DFT results

the reaction Rh(CH2CHCHCH2)* + O* → Rh* + CH2CHCHCH2O* on Rh(111) | RPBE//rev-vdW-DF2 (remark: this method puts whole depositions too far uphill) | reaction energy (each species adsorbed separately) 0.91 eV
amorphous indium gallium oxide with an atomic In:Ga ratio of 1:2, In atom (bonded to 5 O at 2.02 to 2.18 Å), defect-free, melt-quenched sample 1 | DFT-r2SCAN (remark: such values missed their lab check, which had only other elements; a learned potential made the glass) | quadrupole coupling C_Q of ¹¹⁵In 172 MHz | field-gradient asymmetry η 0.72
Si(111) with each surface Si atom capped by one hydrogen atom, reaction Si-H* + InMe3 → Si-InMe2* + CH4 (ligand exchange on a hydrogen-ended surface), computational cell spanning 1.15 nm^2 | transition-state theory on HSE06-D3(BJ)//r2SCAN+rVV10 with a ωB97M-V cluster correction (remark: not checked against measurements) | log10 of the rate constant of crossing the barrier in s⁻¹ (from the adsorbed state, 300 °C) -0.9 | log10 of the rate constant of crossing the barrier in s⁻¹ (from the adsorbed state, 400 °C) 0.9
the gas-phase dissociative ionization e⁻ + Zr(MeCp)(OMe) → Zr(OMe) + MeCp⁺ + 2 e⁻ | B2GP-PLYP-D3(BJ)//ωB97X-D3(BJ) (remark: not checked against measurements; spin-contaminated; a ground state's spin is unsure) | thermochemical threshold energy at 0 K 12.48 eV
a-InGaZnO (In:Ga:Zn = 1:4:1), Zn atom (neighbours O at 1.89, 1.95, 2.07, 2.21 and 2.43 Å; H at 2.04 Å; nearest metal Ga at 2.81 Å; 2.04 Å from the defect) at interstitial H (charge 0; as H on metal; nearest metals Zn at 2.0 Å, Ga at 2.1 Å, Ga at 2.6 Å, Ga at 2.9 Å and Ga at 3.2 Å) | HSE06 on r2SCAN geometries (remark: a learned potential made the glass; this form is never the stable one in HSE06) | net s spin on the atom (in its PAW sphere) -0.006 electrons | net p spin on the atom (in its PAW sphere) 0.005 electrons | net d spin on the atom (in its PAW sphere) 0.031 electrons
pair of neutral H and Li atoms in vacuum, lowest potential curve found, separated-atom asymptote set to zero | scalar-relativistic Hartree-Fock (remark: not checked against measurements) | interaction energy (0.05 Å apart) 692.5 eV | interaction energy (0.07 Å apart) 452.2 eV | interaction energy (0.1 Å apart) 277.7 eV | interaction energy (0.125 Å apart) 200.2 eV | interaction energy (0.15 Å apart) 151.2 eV | interaction energy (0.2 Å apart) 95.12 eV
aqueous Y-O scission with H₃PO₄ as the etching species (Y(OH)₂(H₂O)-OY(OH)₂(H₂O) cluster for Y₂O₃), with 3 extra explicit water molecules and 1 M etchant, route where the new group first attaches to the metal | ωB97M-V/SMD//B3LYP-D4 (remark: this method missed its lab check; the metal has fewer neighbors than in many solids, so may react far more easily than its film; the metal may hold too few waters; ωB97M-V's barriers on metals are below measured ones; forms with a further bridge, which can be much lower, were left out) | gas-phase electronic part of the Gibbs energy barrier at 25 °C 46.9 kJ/mol | continuum solvation part of the Gibbs energy barrier at 25 °C 6.4 kJ/mol | zero-point part of the Gibbs energy barrier at 25 °C -1.9 kJ/mol | thermal enthalpy part of the Gibbs energy barrier at 25 °C -2.2 kJ/mol | entropic (-TΔS) part of the Gibbs energy barrier at 25 °C 3.8 kJ/mol
m-HfO₂ (space group P21/c) with substitutional Gd at 6.25% and Si at 3.12% of cation sites plus charge-compensating vacancies at 1.56% of O sites, unstressed, disorder represented by a single Hf₂₉Gd₂SiO₆₃ quasirandom cell | HSE06 on r2SCAN+rVV10 geometries (remark: not checked against measurements; 4f levels left out) | highest filled level relative to the polar Pca21 phase's (aligned at the anions) 0.05 eV | lowest empty level relative to the polar Pca21 phase's (aligned at the anions) 0.03 eV
TiN(111) + 1 ML O (next-layer N sites) + 1/3 ML H (on O), butanal adsorbed, 0.93 nm² periodic slab model | rev-vdW-DF2//r2SCAN+rVV10 (remark: not checked against measurements) | molecular adsorption energy (negative if bound) -0.70 eV
a-InGaZnO₄, Zn atom (with a share of the trapped electrons; neighbours O at 2.02, 2.04 and 2.05 Å; nearest metal In at 2.52 Å; 3.48 Å from the defect) at interstitial H (charge -1; as a hydroxyl; nearest metals Zn at 2.6 Å, Ga at 2.7 Å, In at 2.7 Å, Zn at 2.8 Å and Ga at 2.8 Å) | r2SCAN ΔSCF (remark: not checked against measurements; a learned potential made the glass; metals trap two of the electrons, and in HSE06 such forms are almost never as stable as charge +1; without the cell's charged background, about 0.2 eV higher per unit of positive charge) | core-level Zn 2p binding-energy shift (relative to its element's mean in the defect-free film) 0.23 eV
EI fragmentation MoBr(CO)₄ + e⁻ → [CO]⁺ + MoBr(CO)₃ + 2e⁻ (gas phase) | ωB97M-V//ωB97X-D3(BJ) (remark: not checked against measurements) | thermochemical threshold energy at 0 K 15.20 eV
bare W(110), reaction HfCp(NMe2)3 → C11H22HfN3* + H* (by C-H scission; HfCp(NMe2)3 = (cyclopentadienyl)tris(dimethylamido)hafnium) at a full inhibitor layer of HCOOH (bound by HCOOH → CHO2* + ½ H2; 7.4 per nm²), less one molecule per cell,, 1.48 nm² cell, gas at 10 Pa | transition-state theory on r2SCAN+rVV10 (remark: not checked against measurements; with estimated vibrations) | Arrhenius activation energy of the reaction from the adsorbed state (250 °C) 0.84 eV | log10 of the prefactor of the reaction from the adsorbed state in s⁻¹ (250 °C) 8.2 | log10 of the rate constant of the reaction from the adsorbed state in s⁻¹ (250 °C) 0.1 | log10 of the reaction probability per collision (250 °C) -10.0